Computed values

Calculations on the reaction Sn* + 4 F* + 4 Sn(acac)2(g) → Sn vacancy + Sn(acac)4(g) + 4 SnF(acac)(g) at a top Sn atom (originally bonded to 5 O and 1 F) on SnO2(110) (rutile, fluorinated, F coverage 9.3 nm⁻²) (periodic surface cell, 1.29 nm² in area) with rev-vdW-DF2//r²SCAN+rVV10 (remark: r2SCAN+rVV10 missed its lab check on which materials etch; sensitive to the slab's thickness) yield an overall reaction energy per atom removed of 4.23 eV.

Calculations on cyclo[C(CF3)CHC(CF3)OSiHO] adsorbed on Ir(211) with rev-vdW-DF2 yield a length of the Si–H bond in the adsorbed state of 1.48 Å.

Calculations on the reaction HCOOH* → COOH* + H* on Mo(110) precovered with 5.3 Cl per nm² (1.12 nm² cell) with rev-vdW-DF2 (remark: the barrier may be too high, as the path starts above the reactants' lowest state; the layer rearranges into a higher form than its reference, and a lower one may exist) yield a C-H bond length in the transition state (breaking bond) of 1.30 Å, a magnitude of the imaginary vibrational wavenumber at the saddle point, slab kept rigid of 90 1/cm, a net atomic Bader charges summed over the adsorbate in the transition state of -0.85 e and a change in forward activation energy on including zero-point energy of -0.11 eV.

With r²SCAN+rVV10, we obtain for polar orthorhombic (Pca21) Hf0.5Zr0.5O2 with Ce on 12.5% of the cation sites ((111) film at 0% biaxial strain, one quasi-random Hf14Zr14Ce4O64 cell) (remark: not checked against measurements) a tr(ε^S)/3 (static, relative) of 25.6, an εzz^S (static, z along the film normal) of 25.6, a mean high-frequency relative permittivity of 5.17, a static relative permittivity εr along the long axis a at constant strain of 22.1, a static dielectric constant along b at fixed strain of 27.0 and a polar-axis (c) static dielectric constant, strain-clamped of 27.7.

With r²SCAN+rVV10, we obtain for the reaction AlMe3 → AlMe2* + Me* (AlMe3 = trimethylaluminium) at a full inhibitor layer of bis(dimethylamino)dimethylsilane (bound by SiMe2(NMe2)2 → SiC6H17N2* + ½ H2; 1.9 per nm²) on bare Ru(0001) (1.57 nm² cell) (remark: not checked against measurements; the inhibitors move aside, over an unknown barrier) a reaction energy before product desorption, relative to the separated reactants of -1.09 eV.

Calculations on the [011] step on the (100) surface of Al (Fm-3m, no. 225) (obtained from the unreconstructed stepped (5 -1 1) surface with single-layer steps and 7.1 Å terraces) with LDA on rescaled PBEsol geometries (remark: such dipoles came out smaller than the few measured ones) yield a step dipole per period along the edge (positive values lower the work function) of 0.038 D.

Calculations on the gas-phase reaction [LuMe3]2 → 2 LuMe3 with ωB97M-V//PBE0-D3(BJ) (remark: not checked against measurements) yield a dissociation enthalpy at 298 K of 224.4 kJ mol⁻¹, a reaction Gibbs free energy at 298 K and 1 bar of 169 kJ mol⁻¹, a reaction Gibbs free energy at 500 K and 1 bar of 131 kJ mol⁻¹ and a reaction Gibbs free energy at 700 K and 1 bar of 93 kJ mol⁻¹.

With LC-ωPBE-D3(BJ)/SMD//B3LYP-D4, we obtain for the aqueous cleavage of the In-N bond of [In(OH)3-NH2]⁻ (a cluster model of InN in an alkali) by OH⁻ (3 further explicit waters, etchant at 1 mol/L, hydrolysis) (remark: this method missed its lab check; the change with temperature is unreliable; continuum solvation is poor at so high a charge; the metal has fewer neighbors than in many solids, so may react far more easily than its film; the metal may hold too few waters; ωB97M-V's barriers on metals are below measured ones) a log10 of the per-bond transition state theory rate in s⁻¹ at 80 °C in 1 M etchant of 9.5.

Calculations on gaseous GaMeCl2 (name: dichloro(methyl)gallium) with B2GP-PLYP-D3(BJ)//ωB97X-D3(BJ) (remark: not checked against measurements) yield an adiabatic ionisation potential (AIP) of 10.27 eV, an EA_adiab of 1.10 eV and a vertical detachment energy of the anion of 2.30 eV.

Calculations on an unsupported (111) film with a thickness of 1.89 nm, made of Al3Sc (Pm-3m, no. 221) (slab of 8 atomic layers, ordered O adlayer (3.5 atoms/nm²) on the top surface, 300 K, transport along [10-1]) with PBEsol on rescaled r²SCAN geometries (remark: not checked against measurements) yield a Sharvin conductance per unit width with EF shifted by -0.2 eV of 9.95 G₀/nm, a Sharvin conductance per unit width with EF shifted by -0.1 eV of 8.41 G₀/nm, a Sharvin conductance per unit width with EF shifted by +0.1 eV of 7.97 G₀/nm and a Sharvin conductance per unit width with EF shifted by +0.2 eV of 9.16 G₀/nm.

Calculations on the aqueous cleavage of the In-O bond of In(OH)2(H2O)-OIn(OH)2(H2O) (a cluster model of In2O3) by HBr (3 further explicit waters, etchant at 1 mol/L, its parts already together, a path on which the metal first binds the new group) with ωB97M-V/SMD//B3LYP-D4 (remark: this method missed its lab check; the change with temperature is unreliable; a structure keeps a stray imaginary mode; the metal has fewer neighbors than in many solids, so may react far more easily than its film; the metal may hold too few waters; ωB97M-V's barriers on metals are below measured ones; forms with a further bridge, which can be much lower, were left out) yield an activation free energy at 80 °C (largest rise from the reactants or any earlier minimum) of 36.1 kJ mol⁻¹ and a decadic logarithm of the Eyring–Polanyi rate per bond in s⁻¹ at 80 °C with the pre-formed etchant complex at 1 mol dm⁻³ of 7.5.

Calculations on gaseous ScCl2(NHMe2) (name: dichloro(dimethylamine)scandium) with ωB97M-V//ωB97X-D3(BJ) (remark: not checked against measurements; a ground state's spin is unsure; spin-contaminated) yield an EA_adiab of 0.26 eV.

Calculations on nitrogen replacing sulfur (NS) in zinc-blende ZnS (F-43m, no. 216) (ground-state structure at each charge state q) with DD-r²SCAN (remark: not checked against measurements) yield a V_rel (q = 0) of -8.6 Å3, a slope of the defect formation energy versus biaxial strain in the (001) plane (tensile positive) for charge state 0 of 34 meV/%, a rate of change of the formation energy with uniaxial-stress tensile strain along [110], q = 0, lowest value over orientations of 11 meV/% and a maximum ∂E_form/∂ε over orientations, uniaxial tension along [110] with lateral relaxation, charge state 0 of 24 meV/%.

Calculations on the 11 O atoms (those within 4 Å of the defect) at an O vacancy (charge 0; the missing O was bonded to 1 In, 1 Ga and 2 Zn; nearest metals Ga at 1.4 Å, Zn at 1.4 Å, In at 2.5 Å, Zn at 2.7 Å and Zn at 3.4 Å) in amorphous In-Ga-Zn-O (In:Ga:Zn = 1:3:2) with r2SCAN (remark: not checked against measurements; a learned potential made the glass) yield an initial-state ⟨EB(defect) − EB(no defect)⟩ for the O 1s level of the same atoms of -0.01 eV.

With HSE06-D3(BJ)//r²SCAN+rVV10 with a CCSD(T) cluster correction, we obtain for the reaction Cl* + H* → HCl(g) (recombinative desorption) at neighbouring atoms of two dimers in one row (Si-Cl and Si-H) on otherwise H-covered Si(001)-2×1 under −3.0% in-plane strain (slab model with a 2.22 nm² lateral cell) (remark: not checked against measurements; a state with two lone dangling bonds may have a lower, spin-polarized form) an energy of reaction to the adsorbed products (desorption not included) of 3.13 eV.

With rev-vdW-DF2, we obtain for AlH2(N(CH3)3)(ads) → AlH(N(CH3)3)(ads) + H(ads) on Ni(111) (remark: this method missed its lab check) an activation energy from the adsorbed reactant of 0.02 eV.

With HSE06 on r²SCAN geometries, we obtain for an In atom (bonded to 6 O; 3.12 Å from the defect) at interstitial H (charge +1; as a hydroxyl; nearest metals Zn at 2.4 Å, Zn at 2.6 Å, Zn at 2.6 Å, Zn at 2.6 Å and Zn at 2.7 Å) in amorphous In-Zn oxide (In:Zn = 1:2) (remark: such values missed their lab check, which had only other elements; a learned potential made the glass; the structure isn't a minimum in HSE06) a QCC C_Q for In-115 of 172 MHz.

Calculations on thermal ALD of MoSi2 on Si-terminated tetragonal MoSi2(112) from MoF6, then SiH2I2 (doses: 10 Pa for 2 s then 100 Pa for 10 s, with 5 s purges) with a mean-field microkinetic model on r²SCAN+rVV10//rev-vdW-DF2 (worse than guessing on published processes) (remark: this model missed its lab check; saturation is unsure, as dense layers rebuild the surface; no growth of MoSi2, with solid MoF3 favoured; that may be false, as this functional puts deposition too far uphill; not yet steady) yield a net number of Mo atoms deposited per unit area per cycle at 200 °C of 0.00 atoms/nm², a net number of Si atoms deposited per unit area per cycle at 200 °C of -0.0067 atoms/nm², a net number of Mo atoms deposited per unit area per cycle at 300 °C of 0.00 atoms/nm² and a net number of Si atoms deposited per unit area per cycle at 300 °C of -0.015 atoms/nm².

Calculations on HBr(ads) on clean Co(0001) (intact molecule, surface coverage 1.19 nm^-2) with r²SCAN+rVV10 (remark: at best metastable, as a reacted form is lower in r2SCAN+rVV10) yield a deformation energy of the substrate of 0.04 eV, a distortion energy of the adsorbate, E_dist,ads of 0.00 eV, an interaction energy of the strained adsorbate and surface in the distortion/interaction analysis of -0.41 eV, an E_ads,nl (nonlocal dispersion part of the adsorption energy) of -0.20 eV, a ΔZPE of adsorption of 0.02 eV and an ω_max of the adsorbate (harmonic) of 2484 1/cm.

Calculations on V_O filled by one H in low-density amorphous InGaZnO4 (mass density 4.75 g/cm³) (one H–Ga bond (1.58 Å) and one H–Zn bond (2.24 Å), first O neighbour of H at 2.81 Å, defect in the -1 charge state) with r2SCAN (remark: a learned potential made the glass; this method's wavenumbers just missed their lab check) yield a highest harmonic vibrational frequency of H of 1777 1/cm and a net Bader charge of H of -0.42 e.

Calculations on Ir(cyclo[CCHCHCHCH])(CO)2 adsorbed on Si-terminated IrSi(011) (axes b < a < c) with r²SCAN+rVV10//rev-vdW-DF2 (remark: the same calculation in rev-vdW-DF2 missed its lab check) yield a formation energy (reference phases: Ir(s), CH4(g), H2O(g), H2(g)) of 8.82 eV.

Calculations on polar orthorhombic (Pca21) Hf0.5Zr0.5O2 with Al on 6.25% of the cation sites and compensating vacancies on 1.56% of the O sites ((001) film at 0% biaxial strain, one quasi-random Hf15Zr15Al2O63 cell, single domain, axis 1 the long one and 3 along the polarization as counted from fluorite) with r2SCAN (remark: not checked against measurements) yield a C11 of 308 GPa, a C22 of 387 GPa, a C33 of 398 GPa, a C23 of 132 GPa, a C13 of 92 GPa and a C12 of 121 GPa.

Calculations on a free pair of neutral cobalt and tantalum atoms (lowest-energy state found, with respect to the isolated atoms) with scalar-relativistic r²SCAN (remark: not checked against measurements) yield a V(r = 0.7 Å) of 687.6 eV, a V(r = 0.8 Å) of 378.3 eV and a V(r = 0.9 Å) of 214.5 eV.

Calculations on paired Sr_Hf and V_O at the 180° DW on (010) in o-Hf0.5Zr0.5O2 (Pca2_1) (sign change of the tetragonal order parameter at a locally Pbca wall, polar sheets in register, layer-by-layer cation order along c, charge 0 defect at (x, y, z) = (0, 0, 0) and (0.25, -0.25, 0.25) of the nonpolar parent cell, 3-fold O site, one such defect every 53 Å² of wall, O crosses the metal plane during wall migration) with HSE06 on r²SCAN+rVV10 geometries (remark: not checked against measurements) yield a domain-wall step barrier through the defect, easier direction of 0.887 eV, a harder-direction activation barrier for a domain-wall step across the defect of 1.055 eV, an overall energy barrier for the domain wall to pass the defect, easier direction of 0.973 eV, an Ea for domain-wall motion past the defect (overall, hard direction) of 1.055 eV and an intrinsic domain-wall motion barrier (no defect) for the same wall area of 0.849 eV.